Simulation summary

crystal & system & method & remark & result \\
\hline
clean GaP(110) & etch step *PH + HF(g) → F (on 1 Ga) + *PH-H (HF splitting its H-F bond; once the site has reacted with 1 HF), 1.25 nm^2 surface supercell & ωB97M-V//r2SCAN+rVV10 & not checked against measurements; other bonds change too & energy of the lowest-lying product found for the same dissociation relative to the separated reactants (connectivity may differ from that written) -0.70 eV \\
clean bixbyite In$_{2}$O$_{3}$(111) surface & etch step *InF2 + HF(g) → *InF2-F + H (on 1 O), where F is shared with In and In (HF splitting its H-F bond; once the site has reacted with 2 HF), supercell cross-section 1.78 nm² & rev-vdW-DF2//r2SCAN+rVV10 & not checked against measurements; an adsorbed atom ends beneath the surface; other bonds change too & energy change for the same dissociation from isolated reactants to the lowest-energy product found, in any bonding arrangement -0.48 eV \\